HSE06 run on SiSn in P6_3mc, -0.5% equibiaxial strain in (0001) finished: atomic volume = 26.9 Å^3/atom
HSE06 run on V4In3 in P6/mmm (remark: not the ground state; doubtful) finished: near-Fermi-level density of states (DOS, window half-width ≈ 0.2 eV) = 0.690 states/eV per atom